{"compound": "wurtzite zinc oxide", "space_group": "P6_3mc, hexagonal", "system": "(Cu_Zn + S_O) complex, charge +1, spin 1, about Cs symmetry, nucleus: Zn with 4 O at 1.94 to 2.03 Å, 3.03 Å from the atom with the most spin", "method": "DD-PBE0 on HSE06 geometries", "quadrupole coupling constant of ⁶⁷Zn [MHz]": 15.1, "spin density integrated over the atom's Voronoi cell [electrons]": 0.004}